First-principles data

1. Cd2Be4Se3S3 in P1: r2SCAN meta-GGA theoretical smallest direct gap 3.099 eV
2. YCrPd6 in P4/mmm: DFT (PBEsol) (remark: not the ground state; without LO-TO splitting) top optical phonon 212 cm-1